Calculated properties

[r2SCAN] FePd2Cu5 (space group Pbam, #55): computed band gap Eg = 0.00 eV
[HSE06] FrGdCdSe3 (space group Cmcm, #63): computed band gap Eg = 2.97 eV
[HSE06] CsSrNbSe4 (space group P21/m): computed band gap Eg = 2.46 eV
[HSE06] Fr2HgF5 (space group P4/mmm, #123): computed band gap Eg = 1.64 eV